{"compound": "Al4SnO7", "space_group": "Pmn21", "method": "hybrid DFT (HSE06)", "computed band gap [eV]": 4.67}
{"compound": "YAgGe", "space_group": "F-43m", "method": "DFT (r2SCAN)", "bulk modulus [GPa]": 83}
{"compound": "MnMoO3(SeO3)·H2O", "space_group": "P-1", "method": "hybrid DFT (HSE06)", "computed band gap [eV]": 2.65}
{"compound": "tetragonal Al2AuTa", "space_group": "P4/mmm", "method": "DFT (r2SCAN)", "unscreened plasma energy of free electrons [eV]": 4.78, "least unscreened plasma energy over polarisations [eV]": 4.50, "lowest plasmon [eV]": 18.03, "sunlight absorbed by an opaque piece [%]": 49, "daylight through a 10 nm film [%]": 29, "width of hyperbolic range [eV]": 0.00}
{"compound": "trigonal In2Ba3TeO9", "space_group": "P-3m1", "method": "DFT (r2SCAN)", "mean Bader basin volume (Ba) [Å³]": 22.3, "mean Bader basin volume (In) [Å³]": 11.1, "mean Bader basin volume (Te) [Å³]": 8.4, "mean Bader basin volume (O) [Å³]": 13.4}
{"compound": "monoclinic BiAg3Y2S6", "space_group": "C2/m", "method": "r²SCAN shifted to the HSE06 gap + spin-orbit coupling", "refractive index at long wavelengths": 3.03, "electronic permittivity": 9.15, "refractive index at 589 nm": 3.93, "birefringence at long wavelengths": 0.185, "birefringence at 589 nm": 0.611, "onset of direct absorption at 1 per μm [eV]": 1.99}
{"compound": "hexagonal RuY6Te2", "space_group": "P-62m", "method": "r²SCAN+rVV10", "permittivity at 633 nm (ε1)": 1.1, "permittivity at 633 nm (ε2)": 13}
{"compound": "monoclinic NiCO4", "space_group": "P21", "method": "r²SCAN+U", "computed least direct gap [eV]": 1.99}